Computed values

| Compound | Space group | System | Theory | Remark | Result |
|---|---|---|---|---|---|
| Sn₅SSeTe₃ | Cm | keeping the Ge₅SSeTe₃ lattice | PBEsol | - | lowest optical-branch frequency at the BZ center (negative for an imaginary mode) 55.29 cm^-1 |
| Ge3Si2 | Imm2 | - | PBEsol | - | lowest optical-branch frequency at the BZ center (negative for an imaginary mode) 64.76 cm^-1 |
| YGaF6 | Fm-3m | +2% biaxial strain in the (001) plane, other dimensions held | r2SCAN | - | lowest optical-branch frequency at the BZ center (negative for an imaginary mode) 54.21 cm^-1; one-third of the trace of the high-frequency dielectric tensor 1.957; mean long-wavelength refractive index 1.399; optical birefringence (extraordinary minus ordinary) -0.002 |
| Cu7Co | Fm-3m | - | HISS | not the ground state | lowest optical-branch frequency at the BZ center (negative for an imaginary mode) 107.1 cm^-1 |